r²SCAN run on Σ77 (8-23)[11-2] symmetric tilt grain boundary in fcc Cu finished: shortest Cu–Cu interatomic distance = 2.34 angstrom